DFT results

With HSE06, we obtain for rock salt yttrium antimonide a mean density of states in a window of roughly ±0.2 eV centred on E_F of 0.098 states/eV per atom.
Calculations on orthorhombic CoHf2Zr (Cmc21) (uniaxial strain ε = -1.6% along [100]) with HISS yield a mean density of states in a window of roughly ±0.2 eV centred on E_F of 0.692 states/eV per atom, a total energy per atom referenced to zero strain of 3.734 meV atom⁻¹ and a uniaxial stress σ (positive in tension) of -3.890 GPa.
With r2SCAN, we obtain for Ni3Cu5 (P4mm) a mean density of states in a window of roughly ±0.2 eV centred on E_F of 0.827 states/eV per atom.
With HSE06, we obtain for Y4AlBi5 (I4/m) a mean density of states in a window of roughly ±0.2 eV centred on E_F of 0.275 states/eV per atom.
Calculations on trigonal Ge3SSe3Te2 (P3m1) (-3.6% (0001) biaxial strain, out-of-plane dimension fixed) with LDA yield a mean density of states in a window of roughly ±0.2 eV centred on E_F of 0.479 states/eV per atom.
Calculations on orthorhombic AlGeLaPt (Cmcm) (uniaxial strain ε = +1% along [010]) with TM yield a mean density of states in a window of roughly ±0.2 eV centred on E_F of 0.611 states/eV per atom.
With rMS-RPBEl, we obtain for Nb4Ge3 (I4/mmm) a mean density of states in a window of roughly ±0.2 eV centred on E_F of 0.599 states/eV per atom.
Calculations on In3Se4 (R-3m) (at 3 GPa) with BEEF-vdW yield a mean density of states in a window of roughly ±0.2 eV centred on E_F of 0.176 states/eV per atom.
With AM05, we obtain for Ni5GaP (P4/mmm) (+1.6% biaxial strain in the (100) plane, other dimensions held) a mean density of states in a window of roughly ±0.2 eV centred on E_F of 0.196 states/eV per atom.
With r2SCAN+D3(BJ), we obtain for 1T-platinum diselenide (shear strain of +2.25% between the [1-100] and [11-20] directions) a mean density of states in a window of roughly ±0.2 eV centred on E_F of 0.159 states/eV per atom, a ⟨v_F⟩ of 3.412 10⁵ m/s, a total energy per atom referenced to zero strain of 2.076 meV atom⁻¹ and a shearing stress of 1.413 GPa.
With r2SCAN+rVV10, we obtain for monoclinic In4SSeTe4 (Cm) a mean density of states in a window of roughly ±0.2 eV centred on E_F of 0.138 states/eV per atom.
Calculations on tetragonal FeHf5Mo4 (P4/mmm) with r2SCAN yield a mean density of states in a window of roughly ±0.2 eV centred on E_F of 1.302 states/eV per atom.
With PBEsol, we obtain for hexagonal Pt2SnU (P63/mmc) (+1.6% isotropic strain within the (0001) plane) a mean density of states in a window of roughly ±0.2 eV centred on E_F of 1.575 states/eV per atom, a spin polarization near the Fermi level of 40.83 %, a largest local spin magnetic moment μ_spin of 1.137 Bohr magnetons, a total energy per atom referenced to zero strain of 4.331 meV atom⁻¹ and an average of the two in-plane principal stresses (tension taken as positive) of 2.170 GPa.
With PBEsol, we obtain for monoclinic Fe6SSeTe (Cm) a mean density of states in a window of roughly ±0.2 eV centred on E_F of 1.035 states/eV per atom, a spin polarization near the Fermi level of -20.43 % and a largest local spin magnetic moment μ_spin of 2.068 Bohr magnetons.
With WC, we obtain for C16 Al2Cu a mean density of states in a window of roughly ±0.2 eV centred on E_F of 0.339 states/eV per atom.
Calculations on CsCl-type AlPd with PBEsol yield a mean density of states in a window of roughly ±0.2 eV centred on E_F of 0.318 states/eV per atom, a ⟨v_F⟩ of 9.759 10⁵ m/s, a modulus of rigidity (Hill average) of 55.52 GPa, a Hill Young's modulus E_H of 150.3 GPa, a C11 of 207.6 GPa and a C12 of 153.2 GPa.
With PBEsol, we obtain for tetragonal HfIn2Rh4Si (P4/mmm) (+2% (001) biaxial strain, out-of-plane dimension fixed) a mean density of states in a window of roughly ±0.2 eV centred on E_F of 0.549 states/eV per atom, a total energy per atom referenced to zero strain of 15.12 meV atom⁻¹ and an average of the two in-plane principal stresses (tension taken as positive) of 7.515 GPa.
With MS1, we obtain for hexagonal AgGa2Mg6 (P-62m) (at the lattice parameters of Mg6CuGa2) a mean density of states in a window of roughly ±0.2 eV centred on E_F of 0.357 states/eV per atom.
Calculations on tetragonal AsNiZn (P4/nmm) with MS1 yield a mean density of states in a window of roughly ±0.2 eV centred on E_F of 0.410 states/eV per atom.
With LDA, we obtain for cubic AgInLi2 (F-43m) a mean density of states in a window of roughly ±0.2 eV centred on E_F of 0.327 states/eV per atom and a ⟨v_F⟩ of 10.20 10⁵ m/s.
Calculations on SnTaNbTe6 (Cm) with mBEEF (remark: doubtful) yield a mean density of states in a window of roughly ±0.2 eV centred on E_F of 0.390 states/eV per atom.
Calculations on Ni5Cu2Au2 (Immm) (+2% biaxial strain in the (001) plane) with r2SCAN yield a mean density of states in a window of roughly ±0.2 eV centred on E_F of 0.928 states/eV per atom, a spin polarization near the Fermi level of -65.42 % and a largest local spin magnetic moment μ_spin of 0.621 Bohr magnetons.
Calculations on NbSn2S3Te2Se (Cm) with OFR2 yield a mean density of states in a window of roughly ±0.2 eV centred on E_F of 0.354 states/eV per atom.
Calculations on Ti2Mo2Ru (I4/mmm) with PBEsol yield a mean density of states in a window of roughly ±0.2 eV centred on E_F of 0.481 states/eV per atom, a modulus of rigidity (Hill average) of 111.0 GPa, a Hill Young's modulus E_H of 285.4 GPa, a C11 of 429.6 GPa, a C12 of 114.2 GPa and a C13 of 128.7 GPa.